When NbMoO2F6 [C2] (temperature: 300) is calculated with Boltzmann equation in r2SCAN+U+rVV10, the avg. phonon Γ/ω (r2SCAN+U+vdW, 300 K) is 3.1 % and the wave-like tunneling fraction of the lattice thermal conductivity at 300 K from the Boltzmann transport equation with r2SCAN+U is 9.49 %.